{"formula": "Y2PtAu3Al4", "sg": "P-4m2", "xc": "DFT (r2SCAN)", "electrons per atom (filled shells, Y 4d)": 2.0, "band centre from the Fermi level (filled shells, Y 4d) [eV]": -2.36, "electrons per atom (filled shells, Pt 5d)": 9.1, "band centre from the Fermi level (filled shells, Pt 5d) [eV]": -3.67, "electrons per atom (filled shells, Au 5d)": 9.5, "band centre from the Fermi level (filled shells, Au 5d) [eV]": -5.78}
{"formula": "Y5ScCu6", "sg": "Immm", "xc": "DFT (r2SCAN)", "electrons per atom (filled shells, Y 4d)": 2.3, "band centre from the Fermi level (filled shells, Y 4d) [eV]": -1.98, "electrons per atom (filled shells, Sc 3d)": 1.8, "band centre from the Fermi level (filled shells, Sc 3d) [eV]": -1.79, "electrons per atom (filled shells, Cu 3d)": 9.7, "band centre from the Fermi level (filled shells, Cu 3d) [eV]": -3.19}
{"formula": "Mg4RhPd2", "sg": "Cmmm", "xc": "DFT (r2SCAN)", "electrons per atom (filled shells, Rh 4d)": 9.0, "band centre from the Fermi level (filled shells, Rh 4d) [eV]": -1.80, "electrons per atom (filled shells, Pd 4d)": 9.7, "band centre from the Fermi level (filled shells, Pd 4d) [eV]": -3.33}
{"formula": "C12H19BiCl2N2", "sg": "P-1", "xc": "r2SCAN+rVV10", "electrons per atom (filled shells, Bi 6s)": 1.9, "band centre from the valence band top (filled shells, Bi 6s) [eV]": -8.58, "electrons per atom (filled shells, Bi 6p)": 1.8, "band centre from the valence band top (filled shells, Bi 6p) [eV]": -2.14, "electrons per atom (filled shells, Cl 3p)": 5.6, "band centre from the valence band top (filled shells, Cl 3p) [eV]": -1.42}
{"formula": "La2CoAgC", "sg": "P4/mmm", "xc": "DFT (r2SCAN)", "electrons per atom (filled shells, La 5d)": 2.2, "band centre from the Fermi level (filled shells, La 5d) [eV]": -2.14, "electrons per atom (filled shells, La 4f)": 0.2, "band centre from the Fermi level (filled shells, La 4f) [eV]": -1.94, "electrons per atom (filled shells, Co 3d)": 7.7, "band centre from the Fermi level (filled shells, Co 3d) [eV]": -2.23}
{"formula": "RbLiGa2Br8", "sg": "R-3", "xc": "r2SCAN+rVV10", "electrons per atom (filled shells, Rb 4p)": 6.0, "band centre from the valence band top (filled shells, Rb 4p) [eV]": -9.20, "electrons per atom (filled shells, Ga 4s)": 0.9, "band centre from the valence band top (filled shells, Ga 4s) [eV]": -6.91, "electrons per atom (filled shells, Ga 4p)": 1.6, "electrons per atom (filled shells, Br 4p)": 5.4}
{"formula": "Ba2RhBiN", "sg": "P4/mmm", "xc": "r2SCAN+rVV10", "electrons per atom (filled shells, Ba 5p)": 6.0, "band centre from the Fermi level (filled shells, Ba 5p) [eV]": -13.53, "electrons per atom (filled shells, Rh 4d)": 7.9, "band centre from the Fermi level (filled shells, Rh 4d) [eV]": -2.23, "electrons per atom (filled shells, Bi 6s)": 1.8, "band centre from the Fermi level (filled shells, Bi 6s) [eV]": -10.11}
{"formula": "CsNaIn2I8", "sg": "P-3", "xc": "r2SCAN+rVV10", "electrons per atom (filled shells, Cs 5p)": 6.0, "band centre from the valence band top (filled shells, Cs 5p) [eV]": -7.36, "electrons per atom (filled shells, In 5s)": 1.0, "band centre from the valence band top (filled shells, In 5s) [eV]": -5.56, "electrons per atom (filled shells, In 5p)": 1.6, "electrons per atom (filled shells, I 5p)": 5.3}
{"formula": "Na6CdO4", "sg": "P42/nmc", "xc": "DFT (r2SCAN)", "electrons per atom (filled shells, Cd 4d)": 10, "band centre from the valence band top (filled shells, Cd 4d) [eV]": -6.26, "electrons per atom (filled shells, O 2p)": 5.4, "band centre from the valence band top (filled shells, O 2p) [eV]": -0.81}
{"formula": "Tm3Rh4Ge13", "sg": "Pm-3n", "xc": "DFT (r2SCAN)", "electrons per atom (filled shells, Tm 5d)": 2.2, "band centre from the Fermi level (filled shells, Tm 5d) [eV]": -3.70, "electrons per atom (filled shells, Rh 4d)": 8.3, "band centre from the Fermi level (filled shells, Rh 4d) [eV]": -3.57, "electrons per atom (filled shells, Ge 4s)": 1.5, "band centre from the Fermi level (filled shells, Ge 4s) [eV]": -8.58}
{"formula": "In4GaBi3", "sg": "C2/m", "xc": "r2SCAN+rVV10", "electrons per atom (filled shells, In 5s)": 1.3, "band centre from the Fermi level (filled shells, In 5s) [eV]": -4.88, "electrons per atom (filled shells, In 5p)": 1.7, "band centre from the Fermi level (filled shells, In 5p) [eV]": -3.60, "electrons per atom (filled shells, Ga 4s)": 1.3, "band centre from the Fermi level (filled shells, Ga 4s) [eV]": -5.66}
{"formula": "Ba2AgIn3Ga4", "sg": "P-4m2", "xc": "DFT (r2SCAN)", "electrons per atom (filled shells, Ba 5p)": 5.9, "band centre from the Fermi level (filled shells, Ba 5p) [eV]": -13.77, "electrons per atom (filled shells, Ag 4d)": 9.8, "band centre from the Fermi level (filled shells, Ag 4d) [eV]": -4.79, "electrons per atom (filled shells, In 5s)": 1.1, "band centre from the Fermi level (filled shells, In 5s) [eV]": -5.89}
{"formula": "MgPd6As2", "sg": "C2/m", "xc": "DFT (r2SCAN)", "electrons per atom (filled shells, Pd 4d)": 9.3, "band centre from the Fermi level (filled shells, Pd 4d) [eV]": -2.87, "electrons per atom (filled shells, As 4s)": 1.7, "band centre from the Fermi level (filled shells, As 4s) [eV]": -11.58, "electrons per atom (filled shells, As 4p)": 3.5, "band centre from the Fermi level (filled shells, As 4p) [eV]": -4.75}
{"formula": "GaSbO3", "sg": "Pcca", "xc": "DFT (r2SCAN)", "electrons per atom (filled shells, Ga 4s)": 0.5, "band centre from the valence band top (filled shells, Ga 4s) [eV]": -6.81, "electrons per atom (filled shells, Ga 4p)": 0.8, "band centre from the valence band top (filled shells, Ga 4p) [eV]": -4.63, "electrons per atom (filled shells, Sb 5s)": 1.6, "band centre from the valence band top (filled shells, Sb 5s) [eV]": -6.56}
{"formula": "Sr2CaNpN4", "sg": "Fmm2", "xc": "DFT (r2SCAN)", "electrons per atom (filled shells, Np 6d)": 2.2, "band centre from the valence band top (filled shells, Np 6d) [eV]": -2.34, "electrons per atom (filled shells, Np 5f)": 3.9, "band centre from the valence band top (filled shells, Np 5f) [eV]": -0.90, "electrons per atom (filled shells, N 2p)": 4.2, "band centre from the valence band top (filled shells, N 2p) [eV]": -1.51}
{"formula": "ZnMnTa2O8", "sg": "C2", "xc": "r2SCAN+U", "electrons per atom (filled shells, O 2p)": 4.9, "band centre from the valence band top (filled shells, O 2p) [eV]": -2.69}
{"formula": "Ce2PuN4", "sg": "Pbam", "xc": "DFT (r2SCAN)", "electrons per atom (filled shells, Ce 5d)": 1.6, "band centre from the valence band top (filled shells, Ce 5d) [eV]": -3.15, "electrons per atom (filled shells, Ce 4f)": 0.9, "band centre from the valence band top (filled shells, Ce 4f) [eV]": -1.83, "electrons per atom (filled shells, Pu 6d)": 1.6, "band centre from the valence band top (filled shells, Pu 6d) [eV]": -3.25}
{"formula": "Pd3Zn5", "sg": "Cmmm", "xc": "DFT (r2SCAN)", "electrons per atom (filled shells, Pd 4d)": 9.6, "band centre from the Fermi level (filled shells, Pd 4d) [eV]": -3.49, "electrons per atom (filled shells, Zn 3d)": 10, "band centre from the Fermi level (filled shells, Zn 3d) [eV]": -7.73}
{"formula": "SrPd2InGa2", "sg": "P-3m1", "xc": "DFT (r2SCAN)", "electrons per atom (filled shells, Pd 4d)": 9.3, "band centre from the Fermi level (filled shells, Pd 4d) [eV]": -3.37, "electrons per atom (filled shells, In 5s)": 1.0, "band centre from the Fermi level (filled shells, In 5s) [eV]": -6.46, "electrons per atom (filled shells, In 5p)": 2.0, "band centre from the Fermi level (filled shells, In 5p) [eV]": -4.16}
{"formula": "AuTe2Br", "sg": "Cm", "xc": "r2SCAN+rVV10", "electrons per atom (filled shells, Au 5d)": 9.5, "band centre from the Fermi level (filled shells, Au 5d) [eV]": -5.07, "electrons per atom (filled shells, Te 5s)": 1.9, "band centre from the Fermi level (filled shells, Te 5s) [eV]": -11.88, "electrons per atom (filled shells, Te 5p)": 3.9, "band centre from the Fermi level (filled shells, Te 5p) [eV]": -3.74}
{"formula": "Rb4TlCu3F12", "sg": "Im-3m", "xc": "r2SCAN+U", "electrons per atom (filled shells, Rb 4p)": 6.0, "band centre from the valence band top (filled shells, Rb 4p) [eV]": -9.24, "electrons per atom (filled shells, Tl 6s)": 1.2, "band centre from the valence band top (filled shells, Tl 6s) [eV]": -4.21, "electrons per atom (filled shells, Tl 6p)": 0.5, "band centre from the valence band top (filled shells, Tl 6p) [eV]": -6.01}
{"formula": "Ba4AlSn3", "sg": "Pmm2", "xc": "DFT (r2SCAN)", "electrons per atom (filled shells, Ba 5p)": 6.0, "band centre from the Fermi level (filled shells, Ba 5p) [eV]": -14.23, "electrons per atom (filled shells, Al 3p)": 2.7, "band centre from the Fermi level (filled shells, Al 3p) [eV]": -1.54, "electrons per atom (filled shells, Sn 5s)": 1.6, "band centre from the Fermi level (filled shells, Sn 5s) [eV]": -7.08}
{"formula": "LaMgIn3", "sg": "I-4m2", "xc": "DFT (r2SCAN)", "electrons per atom (filled shells, In 5p)": 2.4, "band centre from the Fermi level (filled shells, In 5p) [eV]": -2.92}
{"formula": "Ba2AuGe3", "sg": "Fmmm", "xc": "DFT (r2SCAN)", "electrons per atom (filled shells, Ba 5p)": 6.0, "band centre from the Fermi level (filled shells, Ba 5p) [eV]": -13.85, "electrons per atom (filled shells, Au 5d)": 9.7, "band centre from the Fermi level (filled shells, Au 5d) [eV]": -4.99, "electrons per atom (filled shells, Ge 4s)": 1.5, "band centre from the Fermi level (filled shells, Ge 4s) [eV]": -8.66}